With r2SCAN, we obtain for CsAuSi2Cl6 [Pa-3] a computed electronic band gap of 3.60 eV.

Calculations on Ra3GaN3 [P63/m] with HSE06 yield a computed electronic band gap of 0.47 eV.

With HSE06, we obtain for In3 S6 Sc1 [No. 146] a computed electronic band gap of 2.31 eV.

With r2SCAN, we obtain for Mg1 Na2 O24 Sc4 Si8 [No. 12] a computed electronic band gap of 5.14 eV.